perovskite RbMnF3 (space group Pm-3m) (+2% biaxial strain in the (001) plane) was studied in AM05, where its highest spin moment of any atom equals 4.522 μ_B, its strain energy equals 4.450 meV atom⁻¹ and its direction-averaged in-plane stress σ$_{ip}$ (positive for tension) equals 2.227 GPa.
Within r²SCAN, NdOI (space group #129) (at 2 GPa) is found to have a highest spin moment of any atom of 2.675 μ_B.
Within r²SCAN, TiRu2NbO8 (space group Cmmm) (remark: doubtful: differences from other cells or methods may come from unequal k-meshes, smearings or other settings) is found to have a highest spin moment of any atom of 0.893 μ_B.
Within GGA-PBEsol, FeCo$_{2}$Ga (space group #65) (+1% biaxial strain in the (001) plane) is found to have a highest spin moment of any atom of 2.750 μ_B, a strain energy of 1.466 meV atom⁻¹ and a direction-averaged in-plane stress σ$_{ip}$ (positive for tension) of 2.211 GPa.
MnZn$_{3}$SeTe$_{3}$ (space group #38) (at 1 GPa) was studied in GGA-PBEsol, where its highest spin moment of any atom equals 4.103 μ_B.
Sr4RuIrO8 (space group C2/m) (-2% biaxial strain in the (010) plane) was studied in GGA-PBEsol (remark: doubtful), where its highest spin moment of any atom equals 0.594 μ_B.
Within HSE, TeCr$_{3}$O$_{8}$ (space group #6) is found to have a highest spin moment of any atom of 2.225 μ_B.
Within LDA, CoCdCr$_{4}$O$_{8}$ (space group #216) (remark: not the ground state) is found to have a highest spin moment of any atom of 2.701 μ_B.